Calculated properties

Rh (elemental rhodium) (#225), step along [1-12] on the (110) surface, unreconstructed, one layer high, from the vicinal (13 11 -1) surface with terraces 13.1 Å wide, for the Rh atom with 10 neighbours within 3.20 Å | GGA-PBEsol | outward displacement from the bulk position normal to the vicinal surface 0.00 Å | average bond length change relative to bulk -0.6 % | occupied d-band center relative to the Fermi level -2.78 eV
SiC (P63mc), (10-10) surface, wurtzite structure, 18.6 Å slab, relaxed in the 1×1 cell, cut between atomic planes 1.77 Å apart, with Si and C outermost on both sides, for the outermost C atom | r2SCAN meta-GGA | vertical shift from the bulk lattice site (positive towards the vacuum) -0.09 Å | magnitude of the lateral shift from the unrelaxed bulk position 0.07 Å | q_Bader -2.58 e | d_min(C-Si) 1.725 Å
RuAl (Pm-3m), kink in the step along [1-11] on the (110) surface, unreconstructed, from the vicinal (10 7 -2) surface with kinks 12.0 Å apart and terraces 8.9 Å wide, the sort of kink that has 0.5 more Al atoms than the crystal and its terraces would have, mean over the Ru atoms with 10 neighbours within 3.09 Å | GGA-PBEsol | outward displacement from the bulk position normal to the vicinal surface -0.04 Å | average bond length change relative to bulk -0.6 % | occupied d-band center relative to the Fermi level -1.86 eV